First-principles data

- amorphous ternary oxide containing indium and zinc in a mole ratio of 5 to 1, O atom (bonded to 3 In; 3.74 Å from the defect) at an O vacancy (charge +2; the missing O was bonded to 1 In and 2 Zn; nearest metals Zn at 2.0 Å, Zn at 2.1 Å, In at 2.3 Å, Zn at 3.2 Å and In at 3.6 Å): r²SCAN (remark: such values missed their lab check; a learned potential made the glass) ¹⁷O QCC (C_Q) 4.31 MHz, electric field gradient asymmetry parameter 0.53
- amorphous InGaZnO4 of low density (5.53 g/cm³), O atom (bonded to 2 In and 1 Zn; 3.93 Å from the defect) at an O vacancy with one H 2.2 Å away (charge -1; as H on metal; the missing O was bonded to 2 In and 1 Ga; the metals nearest to the vacant site are In at 1.4 Å, In at 1.9 Å, Ga at 2.9 Å, Zn at 3.0 Å and Ga at 3.1 Å): r²SCAN (remark: such values missed their lab check; a learned potential made the glass; it may ionize in a larger cell; metals trap two of the electrons, and in HSE06 such forms are almost never as stable as charge +1) ¹⁷O QCC (C_Q) 4.03 MHz, electric field gradient asymmetry parameter 0.48
- amorphous ternary oxide containing indium and zinc in a mole ratio of 1 to 2, O atom (bonded to 2 In and 2 Zn; 1.99 Å from the defect) at interstitial H (charge -1; as a hydroxyl; nearest metals Zn at 2.5 Å, Zn at 2.6 Å, Zn at 2.6 Å, In at 2.7 Å and In at 2.7 Å): HSE06 on r2SCAN geometries (remark: such values missed their lab check; a learned potential made the glass; it may ionize in a larger cell; metals trap two of the electrons, and in HSE06 such forms are almost never as stable as charge +1; includes a lasting rearrangement of the glass) ¹⁷O QCC (C_Q) 2.77 MHz
- amorphous oxide with a metal composition of In:Ga:Zn = 1:3:2, O atom (of a hydroxyl; neighbours Ga at 1.96 Å (which has 3 O), Zn at 2.01 Å (5 O), Zn at 2.20 Å (4 O); H at 1.000 Å; 1.0 Å from the defect) at an O vacancy holding two H (charge +2; as one H on metal and a hydroxyl; the missing O was bonded to 2 Ga and 2 Zn; nearest metals Zn at 1.5 Å, Ga at 1.9 Å, Zn at 2.2 Å, Ga at 2.3 Å and Ga at 3.3 Å): r²SCAN (remark: such values missed their lab check; a learned potential made the glass) ¹⁷O QCC (C_Q) -3.51 MHz, electric field gradient asymmetry parameter 0.81